{"compound": "BaF6Ta", "space_group": "R-3", "method": "DFT (r2SCAN)", "magnetization M [μ_B/atom]": 0.0}
{"compound": "(001)-oriented Al4Cr3Te12Zn2 surface", "space_group": "C2/m", "method": "r²SCAN+rVV10", "electron work function [eV]": 4.5}
{"compound": "ordered V2W0.5Mo1.5O11", "space_group": "Cc", "system": "copper in an interstitial position", "method": "r²SCAN+U", "remark": "may include the filling of a band", "binding energy Eb of one inserted Cu atom [eV]": -0.04}
{"compound": "ordered Mg0.5Cd0.5GeN2", "space_group": "Pc", "method": "r²SCAN+rVV10", "K0 [GPa]": 165}